DFT results

We ran ωB97M-V/SMD//B3LYP-D4 on the first intermediate in the aqueous cleavage of the Si-Sb bond of SiF3-SbH2 (a cluster model of antimony-doped silicon) by F⁻ (3 further explicit waters, etchant at 1 mol/L, associative path; at this point: adduct) and found that its WBI of the Si–Sb bond to the leaving group is 0.91, its IAO partial charge of the central Si is 1.67 e and its charge of the departing Sb atom in the intrinsic atomic orbital basis is 0.09 e.

When the reaction S(g) → S(surface) on (010)-oriented NiSi (Pnma axes, b shortest) with 0.9 sulfur atoms per square nanometer adsorbed on its previously bare surface (1.13 nm² slab cell) is calculated with rev-vdW-DF2//r2SCAN+rVV10 (remark: not checked against measurements; a rebuilt layer, which a real surface needn't reach; the starting surface has a lower form), the integral reaction energy at this coverage, averaged from zero coverage is -5.11 eV.